| Formula | Space group | System | Theory | Remark | Result |
|---|---|---|---|---|---|
| the reaction Al(CH3)2Cl* → Al(CH3)2* + Cl* on Al/Sc-terminated Al3Sc(111) precovered with 2.5 (MeCp) per nm² | - | 2.03 nm² cell | r2SCAN+rVV10//rev-vdW-DF2 | the same calculation in rev-vdW-DF2 missed its lab check on clean surfaces' barriers; the surface itself rearranges; the layer rearranges into a higher form than its reference, and a lower one may exist; may include a further rebuilding of the surface | activation barrier from the adsorbed reactant 0.31 eV; energy of the transition state relative to the gas-phase reactant -0.73 eV |
| monoclinic HfO2 | P21/c | W on Hf's site next to a vacancy of O, on the O site with 4 Hf neighbours at a mean 2.20 Å, net spin 2 μB at charge 0 and 3 μB at charge -1, in a metastable form at charge -1 | HSE | - | mass-weighted displacement ΔQ between the charge states (0/-1) 2.59 amu^½ Å; largest displacement of an atom between the charge states (0/-1) 0.15 Å |
| palladium silicide | #189 | free-standing 1.24 nm diameter [0001] nanowire, wire stoichiometry Pd20Si10, 30 atoms in the 1D unit cell | PBEsol + non-self-consistent spin-orbit coupling on rescaled r2SCAN geometries | - | density of states at the Fermi level 0.255 states/(eV atom) |
| amorphous In-Ga-Zn oxide (In:Ga:Zn = 1:3:2) | - | O atom (bonded to 1 Ga and 2 Zn; 2.84 Å from the defect) at interstitial H (charge -1; as H on metal; nearest metals Zn at 1.8 Å, In at 2.0 Å, Zn at 2.0 Å, Ga at 3.1 Å and Zn at 3.6 Å) | LAK on r2SCAN geometries | such values missed their lab check; a learned potential made the glass; usually not the lowest form at this charge; includes a lasting rearrangement of the glass | quadrupole coupling C_Q of ¹⁷O 4.36 MHz |
| the reaction MoOCl3* → MoOCl2* + Cl* on Mo(110) precovered with 10.7 CO per nm² | - | 1.12 nm² cell | harmonic transition-state theory on optB88-vdW//rev-vdW-DF2 | the same calculation in rev-vdW-DF2 missed its lab check on clean surfaces' barriers; the saddle has no imaginary mode on a rigid slab; may be too fast, as any rise to the separated fragments isn't counted | log10 of the reaction probability per collision from the gas (300 °C, if the layer doesn't block it) -2.3 |
| TiO2(101) (anatase, clean surface) | - | C atom (bonded to H, 2 C and Co; one of 5 alike) of intact adsorbed CoCp(CO)2, areal coverage of 0.86 per square nanometer | PBEsol ΔSCF on r2SCAN+rVV10 geometries | its lab check passed, but had no case like this | core-level C 1s binding energy (from the vacuum level of the adsorbate-free surface, calibrated to one measured line) 290.53 eV |
| amorphous 2:1:3 indium-gallium-zinc oxide | - | O atom (of a hydroxyl; neighbours Zn at 1.97 Å (which has 4 O), Zn at 1.97 Å (4 O), Zn at 2.10 Å (4 O); H at 0.986 Å; 0.99 Å from the defect) at interstitial H (charge +1; as a hydroxyl; nearest metals Zn at 2.4 Å, Zn at 2.5 Å, Zn at 2.6 Å, Ga at 2.9 Å and Zn at 3.2 Å) | r2SCAN with a full core hole | such values missed their lab check; a learned potential made the glass; includes a lasting rearrangement of the glass | shift of the onset of the O K-edge absorption (relative to the same atom without the defect) 2.14 eV; shift of the centroid of the O K-edge absorption (relative to the same atom without the defect) 0.77 eV |
| amorphous indium gallium oxide with an atomic In:Ga ratio of 3:1 | - | O atom (bonded to 3 In and 1 Ga; 2.46 Å from the defect) at interstitial H (charge -1; as H on metal; nearest metals In at 1.7 Å, In at 2.0 Å, In at 3.0 Å, In at 3.3 Å and In at 3.4 Å) | r²SCAN | such values missed their lab check; a learned potential made the glass; usually not the lowest form at this charge | quadrupole coupling C_Q of ¹⁷O -2.11 MHz; field-gradient asymmetry η 0.34 |
| otherwise H-terminated InN(0001) | - | reaction N2H4(g) + CH3* → N2H3* + CH4(g) (exchange with a surface group; the molecule's H atom bonds to the surface group's C atom, and the rest of the molecule stays on the surface) at a surface In atom, 3/4 ML H, with an H-terminated In neighbour, 1.30 nm² supercell | r2SCAN+rVV10 | - | zero-point correction to the activation barrier (from the adsorbed state) -0.17 eV; zero-point correction to the transition-state energy (relative to the separated reactants) -0.08 eV; zero-point correction to the adsorption energy before reaction 0.09 eV |
| amorphous In-Ga-Zn oxide (In:Ga:Zn = 3:1:2) | - | O atom (bonded to 2 In and 2 Zn; 2.78 Å from the defect) at an O vacancy with one H 4.0 Å away (charge -1; as H on metal; the missing O was bonded to 2 In and 2 Zn; the metals nearest to the vacant site are In at 1.3 Å, In at 1.7 Å, In at 2.8 Å, Zn at 3.8 Å and Ga at 3.8 Å) | HSE06 on r2SCAN geometries | such values missed their lab check; a learned potential made the glass; metals trap two of the electrons, and in HSE06 such forms are almost never as stable as charge +1 | quadrupole coupling C_Q of ¹⁷O 0.79 MHz |
| transition state for the protolysis reaction Ti(CH3)Cl3 + (CH3)3CNH2 → Ti((CH3)3CNH)(CH3)Cl2 + HCl in the gas phase | - | singlet pathway | ωB97X-D3(BJ) | - | H-Cl distance (forming bond) 1.46 Å; H-Cl Mayer bond order (forming bond) 0.68 |
| second transition state in the aqueous oxidation of the Si-Si bond of SiF-Si at a corner of a ten-atom cage cut from silicon and capped with H, as on a (111) face (a cluster model of silicon) by ClO⁻ | - | 3 further explicit waters, etchant at 1 mol/L, multistep oxidation; at this point: Si-O forms, Si-Si breaks and O-Cl breaks | B3LYP-D4/C-PCM | - | Si-Si distance (bond to the leaving group) 2.409 Å; magnitude of the imaginary frequency 146 cm-1 |
| Al3 Pd2 | #164 | free-standing 0.63 nm thick (11-20) film, thickness of 3 atomic planes | r²SCAN | - | density of states at the Fermi level 0.416 states/(eV atom) |
| bare Ir(111) slab | - | C atom (bonded to 3 H and C) of intact adsorbed (1,5-cyclooctadiene)(ethylcyclopentadienyl)iridium, areal coverage of 0.63 per square nanometer | PBEsol ΔSCF on r2SCAN+rVV10 geometries | its lab check passed, but had no case like this; partly dissociated, with a bond stretched by over 18%; a charge-transfer final state, so the main line may lie higher | core-level C 1s binding energy (from the Fermi level, calibrated to one measured line) 284.62 eV |
| amorphous gallium zinc oxide with an atomic Ga:Zn ratio of 2:1 | - | Ga atom (bonded to 4 O; 3.72 Å from the defect) at an O vacancy (charge 0; the missing O was bonded to 3 Ga; nearest metals Ga at 1.4 Å, Ga at 1.5 Å, Ga at 2.8 Å, Ga at 3.4 Å and Ga at 3.6 Å) | r²SCAN | such values missed their lab check; a learned potential made the glass; includes a lasting rearrangement of the glass | quadrupole coupling C_Q of ⁷¹Ga 14.4 MHz; field-gradient asymmetry η 0.58 |
| α-cristobalite SiO2(101) surface with 4.9 single silanol groups per nm² | - | band of the Si-O stretch of OH bonded to Si and Zr (one mode per cell) at the reacting site before the step Zr-O-H* + Hf(NMe2)4 → Zr-O-Hf(NMe2)3* + HNMe2 (earlier: ZrCl4 binds at O-H and loses Cl as HCl, then H2O replaces the grafted group's Cl with OH, releasing HCl (three times)), simulation cell of 1.6 nm² | GGA-PBEsol | not checked against measurements | infrared intensity (per cell, field normal to the surface) 20 km/mol |
| amorphous Ga-Zn oxide (Ga:Zn = 5:1) | - | O atom (bonded to 2 Ga and 1 Zn at 1.79 to 1.97 Å) (the higher in coupling of 2 such), defect-free, quenched sample 3 | HSE06 on r2SCAN geometries | such values missed their lab check; a learned potential made the glass | quadrupole coupling C_Q of ¹⁷O 5.74 MHz |
| LiTaO3 | R3c | LiNbO3-type structure, in biaxial tension in (0001), equal strains in the plane, free along its normal | r²SCAN | the structure may change to another form before the highest stress; past the first instability in r2SCAN | mean in-plane true stress (at 10.5% biaxial strain) 13.1 GPa; mean in-plane true stress (at 11% biaxial strain) 13.0 GPa; mean in-plane true stress (at 11.5% biaxial strain) 13.0 GPa; mean in-plane true stress (at 12% biaxial strain) 13.2 GPa; mean in-plane true stress (at 12.2% biaxial strain) 13.8 GPa; mean in-plane true stress (at 12.5% biaxial strain) 14.4 GPa |
| reaction Al(CH2CHCH2)(N(CH3)2)* → Al(N(CH3)2)* + CH2CHCH2* on Al-terminated NiAl(100) | - | - | RPBE//rev-vdW-DF2 | - | activation barrier from the adsorbed reactant 0.79 eV |
| gas-phase dissociative ionization e⁻ + AlMe2(OCH2CF3) → AlMe2⁺ + OCH2CF3 + 2 e⁻ | - | - | CCSD(T)//ωB97X-D3(BJ) | not checked against measurements | thermochemical threshold energy at 0 K 11.46 eV |
| a-InGaZnO4 with interstitial O | - | at a site where it rests at charge 0 as a peroxide ion, with O bonded to Ga at 2.05 Å, and O bonded to In at 2.15 Å, In at 2.21 Å, In at 2.65 Å, Fermi level at the conduction band minimum, against ½O2 | r²SCAN | a learned potential made the glass; not checked against measurements, and a related check on crystals missed; one site in one model; includes a lasting rearrangement of the glass | formation energy (charge -2) -0.38 eV |
| zircon-type hafnium silicate | - | Zn-on-Hf substitution, overall spin moment 0 μB when the defect charge is 0, 1 μB when it is -1, metastable arrangement when it is -1 | DD-r2SCAN | one charge is never the lowest (negative U) | transition level above valence band (0/-1) 1.90 eV; transition level below conduction band (0/-1) 6.68 eV |
| gaseous SiHClI | - | name: chloroiodosilyl radical | binary-encounter-Bethe (BEB) theory on Hartree-Fock orbitals with an ωB97M-V threshold | this method missed its lab check | peak total electron-impact ionization cross section 11.7 Å² |
| Pt | Fm-3m | Se on Pt's site at the intrinsic stacking fault on (111) | RPBE on r2SCAN geometries | not checked against measurements; a lower structure may be missing | segregation energy (on the site nearest the fault plane, negative if bound) -0.219 eV |